DFT results

compound  space group  case  theory  remark  result
BeSiAsP  I2$_{1}$2$_{1}$2$_{1}$  Si antisite on the Be site ($\mathrm{Si_{Be}}$), in the growth regime where the defect forms most readily  r²SCAN with HSE06 band edges  further charges may be stable  defect formation energy of the +2 charge state for E$_{F}$ at the valence band edge -0.59 eV; defect formation energy of the +1 charge state for E$_{F}$ at the valence band edge 0.76 eV; defect formation energy of the 0 charge state for E$_{F}$ at the valence band edge 2.24 eV
Li$_{2}$Ba$_{2}$SbAs  P$\bar{6}$m2  vacant Li site ($\mathrm{Va_{Li}}$), 1a site at (0, 0, 0)  r²SCAN+rVV10 with HSE06 band edges  further charges may be stable  no. of unpaired e⁻ (charge 0) 1; no. of unpaired e⁻ (charge -1) 0.00
skutterudite iridium triarsenide  -  Se dopant on an As site ($\mathrm{Se_{As}}$)  r²SCAN with HSE06 band edges  further charges may be stable  ε(+1/−1) − E$_{v}$ 0.12 eV; E$_{c}$ − ε(+1/−1) 0.63 eV
Y3ScO6  R-3  -  r2SCAN  -  computed smallest direct band-gap energy E$_{g}$,dir 5.20 eV
LaY$_{3}$O$_{6}$ (lanthanum yttrium oxide)  C2  vacant Y site ($\mathrm{Va_{Y}}$), 4c position, (x, y, z) = (0.25, 0.03, 0.53), growth chemical potentials minimizing the defect's E$_{form}$  r²SCAN with HSE06 band edges  -  formation energy for E$_{F}$ in the middle of the band gap 2.28 eV
CaAcAgTe$_{3}$ (calcium actinium silver telluride)  P2$_{1}$/m  F dopant on a Te site ($\mathrm{F_{Te}}$), on the 2e position, fractional coordinates 0.57, 0.25, 0.34  HSE06  -  ε(+1/0) − E$_{v}$ 1.45 eV; E$_{c}$ − ε(+1/0) 0.03 eV
sodium dichromate  P$\bar{1}$  (011)-oriented surface, top layer half a plane of O, then O, Cr, half a plane of O and Na$_{2}$CrO$_{3}$  r2SCAN  -  surface formation energy 0.27 J/m²
Ag$_{3}$InAl$_{2}$Se$_{6}$ (silver indium aluminum selenide)  I$\bar{4}$  (105)-oriented surface, top layer Ag, then Se and Ag and, on the other side, top layer AlSe, then Se  r²SCAN+rVV10  -  mean surface energy γ 0.54 J/m²; energy of occupied surface states above the valence band maximum 0.26 eV; azimuthally averaged mean surface stress (tensile > 0) 0.4 N/m
Co3FeS4  P-43m  (111) surface, ending in Fe over 4 S and, on the other side, ending in 3 Co over 4 S  r2SCAN  -  mean surface energy γ 0.62 J/m²; azimuthally averaged mean surface stress (tensile > 0) -0.3 N/m
BaW$_{2}$TeO$_{9}$  P2$_{1}$  H interstitial ($\mathrm{H_{i}}$)  r²SCAN with HSE06 band edges  -  luminescence band width at 300 K for capture of a hole by the defect with charge 0 0.69 eV
Ba$_{4}$Ga$_{2}$O$_{7}$ (barium gallium oxide)  P2$_{1}$/c  vacant Ba site ($\mathrm{Va_{Ba}}$), on the 4e position, fractional coordinates 0.25, 0.55, 0.79  r²SCAN with HSE06 band edges  -  zero-phonon line for electron capture in charge state -1 3.66 eV; Franck-Condon shift d$_{FC}$ for capture of an electron by a center of charge -1 1.16 eV; average phonon energy for electron capture in charge state -1 45 meV; lower bound on the electron–phonon coupling strength (Huang–Rhys S) for electron capture at defect charge -1 25.7; classical barrier for nonradiative electron capture in the -1 charge state 1.35 eV; emission maximum assuming radiative electron capture by a center of charge -1 2.50 eV
MnP-type nickel monosilicide  -  dilute B dopant on a Si site ($\mathrm{B_{Si}}$)  r2SCAN  -  E$_{sol}$ at the solubility limit 1.05 eV; solute-induced volume change -6.6 Å³ per solute atom